Calculated properties

r²SCAN run on Ba1 Li6 Pd2 (P6/mmm) finished: ΔEf = -0.18 eV per atom
r2SCAN+rVV10 run on CaTeI (P4/nmm) finished: ΔEf = -1.44 eV per atom
BEEF-vdW run on L10 NiZn finished: ΔEf = -0.25 eV per atom
r²SCAN run on Lu2BiZrO4 (P4/mmm) finished: ΔEf = -3.15 eV per atom